## the gas-phase dissociation POBr → PO + Br
ωB97M-V//ωB97X-D3(BJ) results
remark: not checked against measurements
bond dissociation energy at 0 K: 3.05 eV

## reaction Co(NH₂)(g) → Co(g) + NH₂(g)
ωB97M-V//ωB97X-D3(BJ) results
remark: not checked against measurements; spin-contaminated
bond dissociation energy at 0 K: 2.99 eV

## gas-phase dissociation tBu-amd → (CH3)3CNCNC(CH3)3 + CH3, parent molecule: the neutral radical of the N,N'-di-tert-butylacetamidinato ligand
r2SCAN-D4//ωB97X-D3(BJ) results
remark: not checked against measurements
bond dissociation energy at 0 K: 0.50 eV

## the gas-phase dissociation Sb(CF3) → Sb + CF3
ωB97M-V//ωB97X-D3(BJ) results
remark: not checked against measurements
bond dissociation energy at 0 K: 2.13 eV

## gas-phase bond fission of SOI₂ yielding SI₂ + O
ωB97M-V//ωB97X-D3(BJ) results
remark: not checked against measurements
bond dissociation energy at 0 K: 3.75 eV

## gas-phase dissociation WCp(NO) → WCp + NO
PBE0-D3(BJ)//ωB97X-D3(BJ) results
remark: not checked against measurements; a ground state's spin is unsure; a structure keeps a stray imaginary mode
bond dissociation energy at 0 K: 3.93 eV

## gas-phase dissociation SbH2(iPr) → SbH(iPr) + H
r2SCAN-D4//ωB97X-D3(BJ) results
remark: not checked against measurements
bond dissociation energy at 0 K: 2.73 eV

## gas-phase dissociation phenol → OPh + H
CCSD(T)//ωB97X-D3(BJ) results
remark: not checked against measurements
bond dissociation energy at 0 K: 3.73 eV

## gas-phase bond fission of MoF₅Cl yielding MoF₅ + Cl
PBE0-D3(BJ)//ωB97X-D3(BJ) results
remark: not checked against measurements
bond dissociation energy at 0 K: 2.03 eV

## gas-phase dissociation BMe2F → BMeF + CH3
ωB97M-V//ωB97X-D3(BJ) results
remark: not checked against measurements
bond dissociation energy at 0 K: 4.59 eV

## bond breaking in a free AgBr molecule to give neutral Ag and Br atoms
ωB97M-V//ωB97X-D3(BJ) results
remark: not checked against measurements; includes a large, rough spin-orbit shift
bond dissociation energy at 0 K: 2.86 eV

## IrCl + PF₃ dissociation channel of the isolated IrCl(PF₃) molecule
CCSD(T)//ωB97X-D3(BJ) results
remark: not checked against measurements
bond dissociation energy at 0 K: 2.44 eV

## gas-phase dissociation MoO2(OEt) → MoO(OEt) + O
B2GP-PLYP-D3(BJ)//ωB97X-D3(BJ) results
remark: not checked against measurements
bond dissociation energy at 0 K: 6.57 eV

## the gas-phase dissociation SiCl4(PMe3) → SiCl3(PMe3) + Cl
B2GP-PLYP-D3(BJ)//ωB97X-D3(BJ) results
remark: not checked against measurements
bond dissociation energy at 0 K: 4.14 eV

## Y(SH) + SH dissociation channel of the isolated Y(SH)₂ molecule
B2GP-PLYP-D3(BJ)//ωB97X-D3(BJ) results
remark: not checked against measurements
bond dissociation energy at 0 K: 3.64 eV

## Rh(CO)₃ + SiH₃ dissociation channel of the isolated Rh(SiH₃)(CO)₃ molecule
PBE0-D3(BJ)//ωB97X-D3(BJ) results
remark: not checked against measurements
bond dissociation energy at 0 K: 2.78 eV